Calculations on CdHgZn2Te4 in I-4 (+2.25% uniaxial strain along [110], other dimensions held) with Stillinger-Weber (force field) yield a strain energy Es of 3.465 meV per atom and a uniaxial stress (tension positive) of 1.591 GPa. Calculations on CoCuAl5 in No. 8 with DFT (PBEsol) yield a formation energy of -0.2 eV atom⁻¹. With MACE-MPA-0 (machine-learned potential), we obtain for Sc3In3AlN7 in No. 8 a formation energy of -0.8 eV atom⁻¹. Calculations on Na7LiB4O10 in No. 1 (under biaxial strain of +2% in the (001) plane) with DFT (PBE) yield a maximum first-shell bond length around lithium of 2.653 Å and a strain along the (001) plane normal of -1.866 %. Calculations on ScAlIn2N4 in P2/m (-2% biaxial strain in the (001) plane) with HSE06 hybrid DFT yield a theoretical VBM–CBM gap of 2.0 eV. Calculations on Bi2Te2S in R-3m with PBEsol+D3(BJ) yield a softest optical mode frequency at q = 0 (negative if unstable) of 46.53 cm^-1. With PW91, we obtain for a sheet of MoTe2 (+3% uniaxial strain in its plane, at right angles to a shortest lattice vector) an electron affinity χ of 3.8 eV. Calculations on a two-dimensional structure of ordered W0.5Mo0.5S2 with HSEsol yield a theoretical VBM–CBM gap of 2.2 eV. Calculations on a two-dimensional structure of gallium monoselenide (uniaxial Δa/a0 = +0.5%, with a the shortest lattice vector) with HSE06@PBE yield an electron affinity χ of 3.7 eV. Calculations on Ni3Cu3InBi in Pm (-0.5% biaxial strain in the (001) plane) with SevenNet-l3i5 (machine-learned potential) (remark: doubtful: it relaxed to a cell whose proportions differ from the given one's by over 8%) yield a strain energy Es of 0.299 meV per atom and a half-trace of the in-plane stress tensor (compression negative) of -0.671 GPa. Calculations on ordered HgSe0.5Te0.5 in No. 156 with DFT (PBE) yield a volume per atom of 34 Å³ per atom. Calculations on ordered Si0.375Ge0.625 in No. 25 with GFN1-xTB (tight binding) yield a volume per atom of 23 Å³ per atom. Calculations on ordered Si0.5Ge0.5 in No. 40 with PET-MAD-S 1.6 (machine-learned potential) yield a softest optical mode frequency at q = 0 (negative if unstable) of 76.05 cm^-1. Calculations on Al4In4Sb5As3 in P3m1 with PET-OMat-S (machine-learned potential) yield a bulk modulus K of 46 GPa. Experiment gives unstrained SrTiO3 (Pm-3m) a smallest direct gap of 3.74 eV (photoelectrolysis quantum efficiency). Calculations on tausonite (strontium titanium trioxide) (under biaxial strain of -1% in the (001) plane) with DFT (PBE) yield a theoretical minimum direct band gap of 2.179 eV. Calculations on Sr2NbGaO6 in No. 225 with PBE+rVV10L (remark: doubtful: it includes the strain energy of another functional's geometry) yield a formation energy of -2.7 eV atom⁻¹.